Relaxed structures from a DFT study of the aqueous equilibrium [Pb(C6H4O2)(H2O)2] + C6H4O2²⁻ ⇌ [Pb(C6H4O2)2]²⁻ + 2 H2O; ligand, in any protonation state: catecholate

They can include metastable forms and fragments. Learned potentials proposed many of the starting structures.

A dissolved species (12 C, 8 H, 4 O and 1 Pb atoms, charge -2, singlet), relaxed in B3LYP-D4 in a continuum of water:
25
pbc="F F F"
Pb 1.048 -2.673 0.848
O 2.287 -0.894 1.955
C 1.523 0.153 2.255
C 2.059 1.382 2.683
C 1.241 2.476 3.01
C -0.147 2.356 2.908
C -0.709 1.142 2.479
C 0.089 0.034 2.148
O -0.447 -1.12 1.735
H 3.148 1.466 2.763
H 1.695 3.415 3.341
H -0.798 3.199 3.157
H -1.796 1.037 2.394
O -0.777 -2.953 -0.739
C -0.797 -2.004 -1.671
C -1.881 -1.832 -2.553
C -1.883 -0.833 -3.541
C -0.787 0.024 -3.661
C 0.307 -0.122 -2.79
C 0.332 -1.115 -1.796
O 1.374 -1.251 -0.968
H -2.736 -2.508 -2.452
H -2.742 -0.733 -4.21
H -0.773 0.807 -4.424
H 1.17 0.545 -2.873

A dissolved species (12 C, 10 H, 5 O and 1 Pb atoms, charge -2, singlet), relaxed in B3LYP-D4 in a continuum of water:
28
pbc="F F F"
Pb -2.359 0.877 -0.614
O 0.333 0.024 2.01
C -0.313 -1.177 1.97
C -0.331 -1.959 3.13
C -0.956 -3.213 3.152
C -1.576 -3.689 1.993
C -1.56 -2.915 0.827
C -0.923 -1.656 0.77
O -0.88 -0.943 -0.354
H 0.156 -1.563 4.026
H -0.957 -3.805 4.071
H -2.075 -4.662 1.993
H -2.037 -3.281 -0.087
O -0.923 1.618 -2.274
C 0.319 1.98 -1.935
C 1.309 2.201 -2.909
C 2.619 2.569 -2.56
C 2.959 2.721 -1.214
C 1.985 2.51 -0.224
C 0.665 2.149 -0.549
O -0.27 1.945 0.382
H 1.034 2.072 -3.961
H 3.365 2.73 -3.343
H 3.975 3.005 -0.926
H 2.238 2.631 0.834
O -3.285 -0.301 -2.445
H -2.57 -0.548 -3.051
H 0.055 0.68 1.288

A dissolved species (12 C, 8 H, 4 O and 1 Pb atoms, charge -2, singlet), relaxed in B3LYP-D4 in a continuum of water:
25
pbc="F F F"
Pb 0.728 0.825 2.801
O 0.49 -1.594 2.654
C 0.905 -2.08 1.487
C 0.651 -3.406 1.087
C 1.109 -3.911 -0.142
C 1.834 -3.085 -1.002
C 2.096 -1.755 -0.631
C 1.648 -1.228 0.592
O 1.891 0.041 0.94
H 0.082 -4.047 1.768
H 0.894 -4.948 -0.416
H 2.197 -3.463 -1.963
H 2.661 -1.097 -1.299
O 0.546 2.78 1.364
C -0.408 2.651 0.444
C -0.534 3.535 -0.645
C -1.553 3.394 -1.601
C -2.474 2.351 -1.482
C -2.368 1.451 -0.408
C -1.357 1.572 0.56
O -1.253 0.709 1.578
H 0.192 4.351 -0.729
H -1.62 4.102 -2.432
H -3.273 2.227 -2.219
H -3.082 0.627 -0.307

A dissolved species (12 C, 10 H, 5 O and 1 Pb atoms, charge -2, singlet), relaxed in B3LYP-D4 in a continuum of water:
28
pbc="F F F"
Pb 1.372 -2.156 0.058
O -0.751 -3.258 -0.258
C -1.767 -2.615 0.316
C -3.108 -2.991 0.115
C -4.17 -2.309 0.733
C -3.901 -1.224 1.57
C -2.571 -0.825 1.784
C -1.494 -1.493 1.178
O -0.227 -1.113 1.384
H -3.309 -3.843 -0.543
H -5.2 -2.632 0.554
H -4.717 -0.682 2.058
H -2.348 0.025 2.437
O 4.107 0.43 -1.334
C 3.145 1.347 -0.99
C 2.921 2.483 -1.759
C 1.925 3.397 -1.372
C 1.173 3.151 -0.219
C 1.402 2.003 0.552
C 2.395 1.068 0.192
O 2.664 -0.046 0.85
H 3.523 2.652 -2.656
H 1.745 4.291 -1.974
H 0.396 3.858 0.087
H 0.809 1.81 1.451
O 0.704 -0.942 -1.767
H 1.231 -0.129 -1.811
H 4.052 -0.256 -0.637

A dissolved species with 12 outer waters (12 C, 32 H, 16 O and 1 Pb atoms, charge -2, singlet), relaxed in B3LYP-D4 in a continuum of water:
61
pbc="F F F"
Pb 1.046 1.086 1.747
O 0.76 -1.327 2.134
C 1.002 -2.086 1.055
C 0.892 -3.487 1.089
C 1.146 -4.266 -0.049
C 1.528 -3.648 -1.243
C 1.648 -2.251 -1.295
C 1.379 -1.457 -0.17
O 1.431 -0.111 -0.24
H 0.601 -3.96 2.03
H 1.049 -5.353 0.006
H 1.736 -4.243 -2.136
H 1.936 -1.754 -2.224
O 0.563 2.899 0.162
C -0.725 2.991 -0.199
C -1.175 3.955 -1.117
C -2.529 4.049 -1.47
C -3.456 3.172 -0.903
C -3.026 2.198 0.011
C -1.674 2.085 0.373
O -1.254 1.134 1.228
H -0.44 4.639 -1.549
H -2.852 4.812 -2.184
H -4.515 3.237 -1.166
H -3.743 1.505 0.459
O -0.442 0.358 -2.1
H 0.242 0.277 -1.377
H -0.981 1.124 -1.845
O 1.569 0.573 -4.012
H 2.279 0.721 -3.341
H 0.757 0.55 -3.457
O 3.282 0.994 -1.874
H 3.105 1.955 -1.742
H 2.643 0.553 -1.255
O -2.631 -1.18 0.812
H -2.278 -1.576 -0.015
H -2.122 -0.336 0.93
O 1.22 4.884 1.859
H 1.109 4.496 2.739
H 0.97 4.151 1.234
O 2.485 3.623 -1.488
H 1.73 3.391 -0.868
H 3.073 4.189 -0.965
O -1.601 -4.673 3.792
H -2.275 -4.784 4.478
H -1.606 -3.702 3.589
O -1.566 -2.009 3.201
H -2.074 -1.861 2.367
H -0.638 -1.784 2.9
O -2.121 0.745 3.785
H -1.98 -0.224 3.778
H -1.871 0.996 2.862
O 2.542 -1.687 4.097
H 2.23 -1.131 4.825
H 1.867 -1.557 3.375
O -1.632 -2.101 -1.647
H -0.845 -2.657 -1.52
H -1.255 -1.216 -1.874
O 1.823 -1.982 -4.992
H 1.929 -1.885 -5.95
H 1.741 -1.054 -4.654

A dissolved species with 12 outer waters (12 C, 34 H, 17 O and 1 Pb atoms, charge -2, singlet), relaxed in B3LYP-D4 in a continuum of water:
64
pbc="F F F"
Pb -0.814 -1.282 -1.1
O -0.065 0.431 -2.514
C 1.044 1.081 -2.148
C 1.443 2.282 -2.759
C 2.6 2.961 -2.348
C 3.382 2.448 -1.311
C 3.002 1.247 -0.686
C 1.851 0.551 -1.089
O 1.471 -0.594 -0.507
H 0.824 2.685 -3.566
H 2.883 3.895 -2.843
H 4.283 2.971 -0.983
H 3.603 0.828 0.125
O -1.361 0.429 0.441
C -2.549 1.045 0.263
C -2.97 2.072 1.12
C -4.198 2.725 0.925
C -5.019 2.345 -0.14
C -4.617 1.313 -1
C -3.394 0.64 -0.82
O -3.004 -0.361 -1.613
H -2.318 2.359 1.948
H -4.502 3.524 1.606
H -5.977 2.845 -0.305
H -5.259 1.003 -1.829
O 0.608 -3.841 1.605
H 1.026 -2.958 1.73
H 0.821 -4.096 0.677
O 1.614 -1.235 2.051
H 0.747 -0.988 2.448
H 1.576 -0.899 1.11
O 1.35 -4.462 -1.009
H 2.099 -3.812 -1.015
H 1.769 -5.333 -1.073
O 0.426 2.334 1.109
H -0.201 1.615 0.821
H 1.254 2.131 0.643
O -3.803 -0.33 -4.106
H -3.541 -0.371 -3.132
H -3.751 -1.245 -4.419
O 0.166 1.746 3.784
H 0.359 2.015 2.853
H -0.238 0.861 3.676
O -1.899 3.359 4.624
H -1.145 2.786 4.337
H -1.6 3.761 5.452
O 3.241 -2.507 -0.838
H 2.565 -1.77 -0.729
H 3.608 -2.619 0.068
O -1.932 -3.195 2.292
H -2.198 -3.777 3.02
H -1.037 -3.52 2.012
O -1.45 1.107 -4.722
H -0.915 0.891 -3.912
H -2.288 0.612 -4.588
O -0.988 -0.635 2.844
H -1.383 -1.534 2.783
H -1.171 -0.223 1.952
O 3.986 -2.627 1.875
H 3.148 -2.168 2.109
H 3.885 -3.524 2.227
O 5.037 -1.271 -2.519
H 5.499 -1.976 -2.995
H 4.416 -1.745 -1.912
